formula & symmetry & case & functional & remark & result \\
\hline
monoclinic HfO2 & P21/c & Si on Hf's site next to Sr on Hf's site, charge -2, atom: Sr with 8 O at 2.27 to 3.13 Å, part of the defect & HSE06 ΔSCF on r²SCAN geometries & such values missed their lab check, which had only other elements & Sr 3d BE shift referenced to the strontium-on-hafnium defect with charge -2 0.63 eV \\
A-type La$_{2}$O$_{3}$ & - & Sr$_{\mathrm{La}}$–F$_{\mathrm{O}}$, charge 0, on the O site with 6 La at 2.73 Å, atom: Sr with 6 O at 2.40 to 2.85 Å and 1 F at 2.80 Å, part of the defect & PBEsol ΔSCF on r²SCAN geometries & such values missed their lab check, which had only other elements & Sr 3d BE shift referenced to the strontium-on-lanthanum defect with charge -1 0.22 eV \\
tetragonal SrTiO3 & I4/mcm & F on O's site next to a vacancy of Ti, charge -3, on the O site with 2 Ti at 1.96 Å and 4 Sr at 2.67 to 2.85 Å, atom: Sr with 1 F at 2.54 Å and 11 O at 2.63 to 3.01 Å, 2.5 Å from the defect & r²SCAN ΔSCF & such values missed their lab check, which had only other elements & Sr 3d XPS chemical shift relative to the defect-free host 0.17 eV; initial-state contribution to the Sr 3d core-level shift relative to the perfect crystal 0.14 eV; final-state contribution to the Sr 3d core-level shift relative to the perfect crystal 0.03 eV \\